## β-Ga2O3 (C2/m) with Pb on 1.67% of the Ga sites (6.3×10²⁰ cm⁻³), periodic array of neutral dopants, site beside 6 O, at the undoped r2SCAN lattice, a competing form, moved to the site beside 4 O, site symmetry m
r2SCAN results
remark: not checked against measurements
energy relative to the preferred form with site symmetry m: 0.19 eV
mean nearest-neighbour distance of lead: 2.131 angstrom
length of the shortest bond to lead: 2.119 angstrom
d_max(Pb–NN): 2.152 angstrom
Pb displacement from the substitutional site: 0.03 angstrom
spin magnetic moment per dopant atom: 1 Bohr magnetons

## wurtzite GaN [P63mc], Mn on Ga's site next to interstitial H, charge 0, spin 5/2, about C3v symmetry, nucleus: N with 1 H at 1.01 Å and 3 Ga at 1.95 Å, 2.92 Å from the atom with the most spin
HSE06 results
¹⁴N isotropic hyperfine coupling constant: 2.15 MHz
nitrogen-14 anisotropic hyperfine parameter (A∥ − a)/2: 0.73 MHz
¹⁴N NQCC: 1.74 MHz
η: 0.00
atomic spin population (Voronoi partitioning): 0.045 electrons
integrated s spin density inside the atomic PAW sphere: 0.004 electrons

## PtSi [No. 62], unsupported (100) film with a thickness of 1.68 nm, made, 24-atomic-layer slab, both surfaces Si-terminated, unrelaxed spacing of 0.96 Å to the subsurface Pt layer, T = 300 K, transport along [010]
PBEsol + non-self-consistent spin-orbit coupling on rescaled r2SCAN geometries results
remark: not checked against measurements
conductance per unit width in the ballistic limit (Fermi energy shifted by -0.2 eV): 8.97 G₀/nm
conductance per unit width in the ballistic limit (Fermi energy shifted by -0.1 eV): 7.82 G₀/nm
conductance per unit width in the ballistic limit (Fermi energy shifted by +0.1 eV): 7.06 G₀/nm
conductance per unit width in the ballistic limit (Fermi energy shifted by +0.2 eV): 7.35 G₀/nm

## germanium dangling bond with two Ge neighbors and one O neighbor, near the interface between Ge(001) and Al2O3, 0.9 Å into the Ge from interface 1, the upper (001) face of Ge against Al2O3, total charge -1, reaction: Ge-H + H in a bond of the channel → bare Ge + H2
r2SCAN results
remark: one path at one site in one model; the reactants have a lower arrangement; only H's modes are counted; not checked against measurements
change in forward barrier height due to zero-point energy, for hydrogen: -0.087 eV
ΔE_ZPE‡ (forward, D): -0.061 eV
zero-point correction to the reverse barrier with hydrogen: -0.016 eV
zero-point shift of the backward barrier, ²H: -0.011 eV
ZPE correction to the reaction energy (H): -0.071 eV
zero-point energy correction to the reaction energy, with deuterium: -0.050 eV

## fcc Cu Σ3(112)[1-10] symmetric tilt GB with Mo solute, dopant on Cu site, 3.19 dopant atoms/nm²
LDA + Landauer transport results
remark: the same calculation in r2SCAN missed its lab check on pure metals' clean boundaries; what a magnetic solute adds depends strongly on the functional; the functionals differ on the solute's moment; may not be converged; its magnetic state is unsure
solute-induced increase in specific grain boundary resistance: 0.999 fΩ m²
specific resistance: 1.10 fΩ m²
average electron reflection coefficient: 55.4 %
area-normalised Landauer conductance, G/A: 0.5038 ×10¹⁵ S/m²

## clean GaAs(110), intact adsorbed hexafluorobutadiene, coverage = 0.74/nm2
r2SCAN on r2SCAN+rVV10 geometries results
ΔE_vac relative to the adsorbate-free surface: 0.51 eV

## Si2Cl6 adsorbed on Si-terminated CoSi2(111) precovered with 5.4 Co per nm², 1.12 nm² cell
RPBE//rev-vdW-DF2 results
remark: the same calculation in rev-vdW-DF2 missed its lab check on clean surfaces; it binds differently on the clean surface
ΔE_ads relative to the clean surface (positive = weaker adsorption): -0.04 eV

## clean rutile TiO2(110), surface Ti atom (bonded to 5 O, and to C of the adsorbate; 0.9 Å below the adsorbate-free surface's top heavy atom) beside the adsorbed product of the step InMe3 → InMe2* + Me*, coverage = 0.87/nm2
r2SCAN ΔSCF on r2SCAN+rVV10 geometries results
remark: its lab check passed, but had no case like this; its calibration, in a metal, may not carry over; the product may have lower forms; less sure, as electrons probably drifted into a level that the hole pulls down; less sure for a transition metal in a compound
Ti 2p3/2 BE (vs. E_vac of the adsorbate-free surface, one-point calibration to experiment): 463.42 eV

## Ga-Zn-O in the amorphous phase (Ga:Zn at. ratio 2:1), O atom (bonded to 3 Ga; 3.93 Å from the defect) at an O vacancy (charge +2; the missing O was bonded to 2 Ga and 1 Zn; nearest metals Zn at 1.9 Å, Ga at 1.9 Å, Ga at 3.0 Å, Zn at 3.3 Å and Ga at 3.5 Å)
HSE06 on r2SCAN geometries results
remark: such values missed their lab check; a learned potential made the glass
C_Q(¹⁷O): 5.30 MHz

## amorphous multicomponent oxide with In, Ga and Zn cations in a mole ratio of 1:4:1, Zn atom (bonded to 4 O; 3.65 Å from the defect) at an O vacancy holding one H (charge +1; as H on metal; the missing O was bonded to 2 Ga and 1 Zn; nearest metals Ga at 1.9 Å, Ga at 1.9 Å, Zn at 2.3 Å, Zn at 3.6 Å and Zn at 3.7 Å)
LAK on r2SCAN geometries results
remark: such values missed their lab check; a learned potential made the glass
⁶⁷Zn C_Q: 41.7 MHz

## diffusion of C along the Mo(110)–Ru(0001) coincidence boundary, 15:16 coincidence cell, rotation angle 24.7°, Ru strained by 3% and 0.9%
r2SCAN results
remark: this method missed its lab check; an idealized interface
barrier to interstitial diffusion of C along [-111]: 1.64 eV
barrier to interstitial diffusion of C along [1-12]: 1.64 eV

## diffusion of the pair of substitutional S and a vacancy on Al sites along the Σ5 (310)[001] symmetric tilt grain boundary in CsCl-type RuAl
r2SCAN results
remark: not checked against measurements; the defect's lowest form includes an antisite, and might come apart; not relaxed in its magnetic state
segregation energy of the defect from the RuAl lattice interior (negative = trapped at the boundary): -2.14 eV